DFT results

1. amorphous InGaZnO4 of low density (5.53 g/cm³), In atom (neighbours O at 2.06, 2.07, 2.07 and 2.08 Å; nearest metal In at 3.26 Å; 2.54 Å from the defect) at an O vacancy (charge +1; the missing O was bonded to 4 In; nearest metals In at 2.2 Å, In at 2.3 Å, In at 2.5 Å, In at 2.5 Å and Ga at 3.5 Å): HSE06 on r2SCAN geometries (remark: not checked against measurements; a learned potential made the glass; this method's Ga and In couplings were 30 to 70% too small in two measured radicals; the isotropic part lacks core polarization; this form is never the stable one in HSE06) ¹¹⁵In isotropic hyperfine coupling constant 58.4 MHz, A_min(¹¹⁵In) (hyperfine principal value of smallest magnitude) 56.6 MHz, principal hyperfine parameter Aii of ¹¹⁵In (second largest in magnitude) 57.4 MHz, ¹¹⁵In hyperfine interaction along the principal axis of strongest coupling 61.2 MHz
2. cubic (B1) AlN with 2.08% cation-site Zn and 2.08% anion-site O substitution, unstressed, disorder represented by a single Al₄₇ZnN₄₇O quasirandom cell: r2SCAN+rVV10 average Bader charge of Al 2.55 e, average Bader charge of Zn 1.23 e, average Bader charge of N -2.53 e, average Bader charge of O -1.77 e
3. p(2×1)-O/Mo(110) (0.5 ML, threefold hollow), Cl atom (in BCl2; bonded to B) of reacted BCl3 (split into BCl2 (on Mo and O) and Cl (on Mo)), at a coverage of 0.89/nm²: r2SCAN ΔSCF on r2SCAN+rVV10 geometries (remark: its lab check passed, but had no case like this; other products may be lower) binding energy Eb of the chlorine 2p3/2 level with respect to the Fermi energy after calibration to one experimental line 200.35 eV
4. CH(O)CH₂CH₂CHCHCH ring adsorbed on Ru(101̄1): rev-vdW-DF2 (remark: this method missed its lab check) formation energy referenced to gas-phase H₂O, CH₄ and H₂ 4.08 eV
5. α-cristobalite SiO₂(101) slab with single (Q3) silanols at a coverage of 4.9 nm⁻², N atom (in C9H24HfN3O3; bonded to 2 C and Hf; one of 3 alike) of the adsorbed product of the step O-Hf(NEtMe)3* + O3 → O-Hf(NEtMe)2(NMeCHMe-OOOH)* (earlier: Hf(NEtMe)4 binds at O-H and loses NEtMe as HNEtMe), at a coverage of 0.61/nm²: r2SCAN ΔSCF on r2SCAN+rVV10 geometries (remark: not checked against measurements; the product may have lower forms) N 1s core-level shift relative to N bonded to 2 C and one Hf in gas-phase Hf(NEtMe)4 0.13 eV, N 1s core-level shift in the initial-state approximation, referenced to N bonded to 2 C and one Hf in the free Hf(NEtMe)4 molecule 0.63 eV, screening contribution to the N 1s binding energy shift with respect to N bound to 2 C and Hf in gaseous TEMAH -0.50 eV
6. c-indium oxide, oxygen–silicon complex (Oᵢ–Si_In), charge +2, spin 1/2, on the In site with 6 O at a mean 2.19 Å, about C1 symmetry, nucleus: In with 6 O at 2.10 to 2.31 Å, 3.22 Å from the atom with the most spin: r2SCAN on HSE06 geometries CQ(¹¹⁵In) 190 MHz, atomic spin population (Voronoi partitioning) 0.001 electrons
7. one nickel atom on an unsupported 1H-MoS₂ monolayer with two neighbouring sulfur vacancies on the upper side: r2SCAN+rVV10 (remark: this method missed its lab check) binding energy at the global-minimum site with respect to the free atom, positive if bound 4.17 eV, adsorption energy at the most stable site relative to bulk Ni, negative if more stable than the bulk 0.68 eV, lowest-energy-site energy with respect to an adatom on the pristine monolayer -0.89 eV
8. wz-AlN:Mg,Hf with 16.7% Mg and 16.7% Hf as percentages of all cation sites, film orientation (0001), -1% biaxial strain, Al₃₂Mg₈Hf₈N₄₈ simulation cell, one quasi-random structure: r2SCAN+rVV10 cell volume per cation 22.59 Å^3, c/a 1.587, u_avg (wurtzite internal parameter) 0.3853, average in-plane normal stress, (σ1 + σ2)/2, tension positive -3.4 GPa
9. Ga₂O₃ (amorphous), Ga atom (bonded to 5 O; to 4 O without the defect; 3.55 Å from the defect) at an O vacancy holding one H (charge -1; as H on metal; the missing O was bonded to 3 Ga; nearest metals Ga at 1.3 Å, Ga at 1.6 Å, Ga at 2.6 Å, Ga at 3.5 Å and Ga at 3.5 Å): DFT-r2SCAN (remark: such values missed their lab check; a learned potential made the glass; metals trap two of the electrons, and in HSE06 such forms are almost never as stable as charge +1) ⁷¹Ga NMR quadrupolar coupling parameter C_Q 31.5 MHz, electric-field-gradient (EFG) asymmetry η 0.29
10. the reaction SiF2I2* → SiFI2* + F* on Si-terminated NiSi2(111): harmonic transition-state theory on rev-vdW-DF2 (remark: this method missed its lab check on barriers; only an estimate, as no saddle converged) decadic logarithm of the forward rate coefficient in s⁻¹ at 200 °C 8.3, decadic logarithm of the forward rate coefficient in s⁻¹ at 300 °C 9.1, decadic logarithm of the forward rate coefficient in s⁻¹ at 400 °C 9.6, common logarithm of the rate constant of the back reaction in s⁻¹ per site, at 300 °C and unit coverages 1.2, base-10 logarithm of the reactive sticking coefficient at 300 °C -4.1
11. zinc-blende gallium arsenide [F4̄3m, No. 216], germanium at the gallium position (Ge_Ga), net charge +1 e: DFT-r2SCAN diagonal element of the isotropic on-site force-constant matrix of Ge 11.4 eV/Å²
12. initially bare Cu(100), after adsorbing 15.8 H per nm², 1.01 nm² cell: r2SCAN+rVV10 (remark: a rebuilt layer, which a real surface needn't reach; from a provisional projection) mean H-Cu ICOHP for added hydrogen bonded to 3 Cu -1.33 eV, ICOBI_avg (H–Cu) for added H with 3 H–Cu bonds 0.17
13. (2×1)-reconstructed Si(100) surface with each dimer atom capped by a single H, band of the antisymmetric C-H stretch of CH2 bonded to C and Si (mixed with the antisymmetric C-H stretch of CH2 bonded to two C; one mode per cell) at the reacting site after the step Si-H* + Si(nPr)(OMe)3 → Si-Si(nPr)(OMe)2* + MeOH, computational cell 1.2 nm² in area: DFT-PBEsol (remark: the product may have lower forms) average interatomic distance in the bonds that stretch 1.108 angstrom
14. polar orthorhombic (Pca21) ZrO2 with Lu on 6.25% of the cation sites and compensating vacancies on 1.56% of the O sites, stress-free, one quasi-random Zr30Lu2O63 cell, single domain, axis 1 the long one and 3 along the polarization as counted from fluorite: DFT-HSE06 (remark: not checked against measurements) d33 -1.2 pm/V, d31 -3.3 pm/V, d32 -2.6 pm/V, d15 -3.4 pm/V, d24 7.5 pm/V, d33,f (clamped film, along c) -2.95 pm/V
15. O vacancy near the interface of a HfO₂ and SiO₂ bilayer on Si(001), HfO₂ outermost, 1.1 Å into the amorphous SiO2 from interface 1, the upper (001) face of Si against SiO2, total charge 0, reaction: Si-Si + HF → Si-F + H-Si: r2SCAN + transition-state theory with a kT/h prefactor (remark: one path at one site in one model; may include a change elsewhere in the stack; not checked against measurements) log10 of the forward rate constant (s⁻¹) from the ZPE-corrected barrier at 125 °C 3.2, log10 of the forward rate constant (s⁻¹) from the ZPE-corrected barrier at 400 °C 7.4, zero-point-corrected log10 of the reverse reaction rate in s⁻¹ at 125 °C -29.8, zero-point-corrected log10 of the reverse reaction rate in s⁻¹ at 400 °C -12.1
16. surface reaction Al(N(CH₃)₂)2F(ads) → Al(N(CH₃)₂)F(ads) + N(CH₃)₂(ads) on Al₃Ti(110) with Al termination: optB88-vdW//rev-vdW-DF2 (remark: this method puts whole depositions too far uphill) reaction energy at infinite separation of the adsorbed species 0.18 eV
17. free-standing (010) slab of monoclinic (P21/c) HfO₂ with 6 cation layers, surface oxygen replaced by fluorine (2 F per O), 2 O exchanged per side per 26 Å²: LDA on r2SCAN+rVV10 geometries (remark: not checked against measurements) surface energy per unit area (mean of both faces, relative to the crystal and free HF and H2O at 0 K) -1.12 J/m2, energy measured from bulk monoclinic (P21/c) and reservoirs of free HF and H₂O at 0 K -308.1 meV per cation, surface reaction energy for HF on the bare film, per O swapped for 2 F with H₂O eliminated (negative if downhill) -2.349 eV, magnitude of the vacuum potential step across the slab 0.00 eV
18. H/Si₀.₅Ge₀.₅(100)-(2×1) with two H per dimer (one on each atom), band of the bend of GeH bonded to two Ge and Si (2 modes per cell) at the reacting site before the step Si-H* + Hf(NMe2)4 → Si-Hf(NMe2)3* + HNMe2, computational cell 1.2 nm² in area: DFT-PBEsol (remark: not checked against measurements; one random arrangement of the alloy; rough, from few k-points) in-plane infrared intensity Ix + Iy per cell 990 km/mol
19. amorphous oxide with a metal composition of In:Ga:Zn = 3:1:2, Ga atom (bonded to 4 O; 3.17 Å from the defect) at an O vacancy holding two H (charge 0; as two H on metals; the missing O was bonded to 2 In, 1 Ga and 1 Zn; nearest metals In at 2.1 Å, In at 2.1 Å, Ga at 2.3 Å, Zn at 2.8 Å and Ga at 3.3 Å): DFT-r2SCAN (remark: not checked against measurements; a learned potential made the glass; includes a lasting rearrangement of the glass; with the core hole its sign may differ) initial-state contribution to the Ga 1s binding energy shift from the average over Ga atoms in the defect-free film -0.12 eV, defect-induced initial-state shift in the Ga 1s binding energy of the same atom 0.17 eV
20. SrCuP [P63/mmc], r2SCAN structure: DFT-r2SCAN (remark: its Fermi surface is small, so slight doping could change this greatly; it has a gap, or nearly one, in some functional, so may be no metal) product of bulk resistivity and electron mean free path for current along a, with constant mean free path 265 ×10⁻¹⁶ Ω m², c-axis ρ₀λ figure of merit in the constant-mean-free-path approximation 871 ×10⁻¹⁶ Ω m², ρλ product (constant mean free path, from the direction-averaged conductivity) 345 ×10⁻¹⁶ Ω m²
21. TaF₅ adsorbed on the clean NiSi(010) surface, indexed in the Pnma setting with b shortest, adsorbed as the whole molecule, 0.89 per square nanometre: vdW-DF2 (remark: partly dissociated, with a bond stretched by over 18%; the thin slab distorts; at best metastable, as a reacted form is lower in r2SCAN+rVV10) shortest Ta_ads–Ni_surf bond distance 2.71 angstrom
22. 2H-aluminum nitride, nitrogen on the aluminum site (N_Al), spin-polarized, total moment 1 μB at charge state -1 and 2 μB at charge state -2: HISS (remark: one vibration describes it poorly; such values missed their lab check) HR factor, q = -1, starting at the q = -2 geometry 18, 1D effective phonon energy ħΩ, charge -1, -1/-2 CCD 80 meV, 1D effective phonon energy ħΩ, charge -2, -1/-2 CCD 36 meV, free-to-bound emission linewidth at 0 K (hole capture in charge state -2) 0.44 eV
23. OH-terminated amorphous Al₂O₃ (7.2 OH nm⁻²), inhibitor layer of 1-hexyne (bound by BuCCH + H* → C6H11*), 1.11 nm² of surface per supercell: optB88-vdW//r2SCAN+rVV10 (remark: r2SCAN+rVV10 missed its lab check on layers' densities and losses; one patch of a glass that a learned potential made; sensitive to the site; the slab has a lower form; this layer may not form) stepwise reaction energy per added molecule for a coverage increase from 0 to 0.9 molecules/nm² -2.14 eV, stepwise reaction energy per added molecule for a coverage increase from 0.9 to 1.8 molecules/nm² -2.14 eV, stepwise reaction energy per added molecule for a coverage increase from 1.8 to 2.7 molecules/nm² -1.84 eV, stepwise reaction energy per added molecule for a coverage increase from 2.7 to 3.6 molecules/nm² -1.91 eV, stepwise reaction energy per added molecule for a coverage increase from 3.6 to 4.5 molecules/nm² -1.35 eV
24. bare TiN(100), reaction TiCl4 → TiCl4* (between the inhibitors) at a full inhibitor layer of acetylacetone (enol) (bound by Hacac → C5H7O2* + ½ H2; 3.4 per nm²), less one molecule per cell,, 1.78 nm² cell, gas at 10 Pa: transition-state theory on rev-vdW-DF2//r2SCAN+rVV10 (remark: not checked against measurements; from a constrained structure, not a true saddle; the adsorbed precursor is ionized, so this holds only at about one per cell; the top may be a constrained point on the way into the layer; with estimated vibrations) log10 of the first-order rate constant for reaction of the adsorbed species, in s⁻¹, at 250 °C 9.4